First-principles data

Q: What does HSE06 give for trigonal Ag3KS2 [P-3m1, no. 164]?
A: The calculated least direct gap is 2.97 eV.

Q: What does HSEsol give for monoclinic ScCuCaS3 [P2_1/m, no. 11]?
A: The calculated least direct gap is 2.53 eV and the density is 3.38 g/cm³.

Q: What does HSE06 give for triclinic Pd2BrCl3 [P1, no. 1]?
A: The calculated least direct gap is 2.52 eV.

Q: What does HSEsol give for monoclinic LuLi3O3 [P2_1/c, no. 14]?
A: The calculated least direct gap is 6.38 eV, the density is 5.86 g/cm³ and the energy above competing phases is 16 meV/atom.